DFT results

Task: estimate the MS1 result for SnSiC [P-3m1, no. 164].
Answer: formation energy 0.64 eV/atom

Task: estimate the PBEsol result for NbAuAl2 [P4/mmm, no. 123] (on the lattice of NbRhAl2).
Answer: density of states within about 0.2 eV of the Fermi level 0.367 states/eV per atom, mean Fermi velocity 5.665 10⁵ m/s, Drude plasma energy (mean over directions) 5.192 eV, Drude plasma energy (in the basal plane) 5.282 eV, resistivity times mean free path, ρλ (mean over directions) 12.89 10⁻¹⁶ Ω m² and resistivity times mean free path, ρλ (in the basal plane) 12.01 10⁻¹⁶ Ω m²

Task: estimate the HSE06 result for In2GaAlSb4 [I-4, no. 82].
Answer: calculated smallest direct gap 0.826 eV and hole mass (harmonic mean over directions) 0.101 m_e

Q: What does r2SCAN give for LuYTl2Te3S [Pm, no. 6]?
A: The lowest optical phonon at the zone centre (negative if imaginary) is 24.84 cm⁻¹, the mean electronic relative permittivity is 8.307 and the long-wavelength refractive index (mean over directions) is 2.882.